First-principles data

Formula; Space group; Case; Theory; Remark; Result
carborundum (SiC); F-43m, #216; interstitial N at the Si core of the Lomer edge dislocation, Burgers vector 1/2⟨110⟩, line along ⟨110⟩, glide plane (001), core structure: 5/7 ring, one defect per 12.3 Å of line; r²SCAN; "this method missed its lab check in Si; may be much too strong, as the cell's other dislocations add to the shear; the crystal between the cell's cores is strongly sheared"; "binding energy to the dislocation (positive = attractive) at a Fermi level 0.34 eV above the VBM 4.24 eV; binding energy to the dislocation (positive = attractive) at a Fermi level 1.66 eV above the VBM 4.26 eV"
Si; Fd-3m; interstitial Ag at the 90° Shockley partial, Burgers vector 1/6⟨112⟩, line along ⟨110⟩, glide plane (111), core structure: glide set, with the double-period reconstruction, one defect per 15.4 Å of line; r²SCAN; this method missed its lab check; dislocation binding energy of the defect with charge +1, positive if attractive 1.01 eV